CrN (chromium(III) nitride) (P6<sub>3</sub>/mmc, No. 194) / r²SCAN / reflectance (λ = 450 nm) 43 % / reflectance (λ = 550 nm) 47 % / reflectance (λ = 633 nm) 43 % / reflectance (λ = 650 nm) 42 %
Bi<sub>5</sub>Ca<sub>2</sub>La (I4/mmm, No. 139) / r2SCAN+rVV10 / reflectance (λ = 450 nm) 49 % / reflectance (λ = 550 nm) 50 % / reflectance (λ = 633 nm) 57 % / reflectance (λ = 650 nm) 59 %